Calculated properties

Si: the Si(001) surface with 1 C, 1 Si, 1 Sn and 2 H added, structure 854b0e by DFT-r2SCAN => E<sub>rel</sub> (start = 0) -2.60 eV